DFT results

| crystal | symmetry | theory | volume [Å³/atom] |
|---|---|---|---|
| FeMn | No. 164 | MEAM (force field) | 12 |
| orthorhombic Cd3ZnSTeSe2 | Amm2, no. 38 | B1WC | 27 |